CuGaSeS in I212121; TASK; computed energy difference ΔEg between the smallest direct and fundamental band gaps in TASK: 0.00 eV
Cu3VSe4 in P-43m; TASK; computed energy difference ΔEg between the smallest direct and fundamental band gaps in TASK: 0.31 eV